Computed values

Calculations on Ga1 Ge1 Lu1 (Cmcm, orthorhombic) with r²SCAN yield a D_calc of 9.03 g/cm3, a decomposition energy (negative if stable) of 39 meV per atom, a cohesion energy of 4.26 eV/atom and a Fermi-level density of states of 0.29 per eV per atom. With r²SCAN, we obtain for Br3 Ca2 Cl3 Na2 (R3, rhombohedral) a magnetic moment of 0.00 μ_B/atom. Calculations on SrRu2Sb2 (I4/mmm) with linear response in PBEsol yield a λ_ep of 0.21. With r2SCAN+rVV10, we obtain for Ge1 S4 Sr2 (P21/m, monoclinic) an electron DOS mass of 1.14 m₀, a minimum directional electron effective mass of 0.64 m₀, a heaviest principal electron mass of 3.11 m₀, an energy separation to the next conduction band at the CBM of 0.29 eV, a m*_DOS,h of 1.56 m₀ and a m_h* along the lightest direction of 0.32 m₀. Calculations on UBeB12 (F-43m) with r²SCAN yield an enthalpy of formation of -0.21 eV/atom. With r2SCAN, of the electrons alone, at long wavelengths, we obtain for Bi1 La1 Nb2 O8 (C2, monoclinic) a refraction index of 2.297 and a linear birefringence of 0.153. With r²SCAN, we obtain for Al1 Li2 Si2 Zn1 (P-4m2, tetragonal) an enthalpy of formation of -0.15 eV/atom. Calculations on B1 Cs1 Se2 (C2/c, monoclinic) with r2SCAN+rVV10 yield a magnetic moment of 0.00 μ_B/atom. Calculations on F2 Li3 Na3 Te2 (R-3m, rhombohedral) with HSE06+D3 yield a magnetic moment of 0.00 μ_B/atom. With r²SCAN, we obtain for Na2 O6 Rb4 (Immm, orthorhombic) an atomic volume of 19.9 A^3/atom. With r²SCAN, we obtain for the (11-20) facet of calciotantite (CaTa4O11) a valence band maximum below the vacuum level of 7.40 eV. Calculations on tetragonal PdO (P42/mmc, tetragonal) with r²SCAN yield an enthalpy of formation of -0.59 eV/atom. Measurements on it find a formation enthalpy of -115 kJ/mol, or -0.596 eV/atom. Calculations on Tc2Al3 (P-3m1) with r2SCAN+rVV10 yield an atomic volume of 16.4 A^3/atom. Calculations on As1 Hg3 I1 Se4 (P63mc, hexagonal) with r2SCAN+rVV10 yield a maximum eigenvalue of the hole effective-mass tensor of 2.71 m₀, an energy separation to the next band at the valence band maximum of 0.34 eV, a minimum interband spacing to the next-higher band over near-edge electron states of 0.37 eV, a minimum splitting between the top two valence bands near the VBM of 0.00 eV, an energy separation between the CBM and the opposite-spin conduction band edge of 0.00 eV and a splitting between the spin-up and spin-down valence band maxima of 0.00 eV. Calculations on La3Sb (Cmcm) with r²SCAN yield a D_calc of 6.34 g/cm3, a cohesion energy of 4.34 eV/atom and a Fermi-level density of states of 0.919 per eV per atom. With r²SCAN, we obtain for B2 Cd2 O5 (P-1, triclinic) (remark: without LO-TO splitting) a top zone-centre optical mode of 1418 cm-1.